formula & system & theory & remark & result \\
\hline
amorphous gallium-zinc oxide (1:1 Ga:Zn) & O atom (bonded to 2 Ga and 1 Zn; 3.58 Å from the defect) at an O vacancy (charge 0; the missing O was bonded to 1 Ga and 3 Zn; nearest metals Zn at 1.6 Å, Zn at 1.6 Å, Zn at 1.9 Å, Ga at 2.2 Å and Ga at 3.2 Å) & LAK on r2SCAN geometries & such values missed their lab check; a learned potential made the glass & ¹⁷O quadrupolar coupling constant C_Q 3.93 MHz \\
monoclinic gallium sesquioxide & complex of a Li dopant on a Ga site and a Zr dopant on a Ga site (LiGa–ZrGa), charge +1, spin 1, on the Ga site with 4 O at a mean 1.84 Å and the Ga site with 6 O at a mean 2.00 Å, about C1 symmetry, nucleus: Ga with 4 O at 1.81 to 1.89 Å, 3.54 Å from the atom with the most spin & HSE06 & the isotropic part lacks core polarization & principal value of A(⁶⁹Ga) closest to zero -39.1 MHz; middle principal value of A(⁶⁹Ga) by magnitude -40.7 MHz; gallium-69 hyperfine parameter along the principal axis of strongest coupling -41.6 MHz \\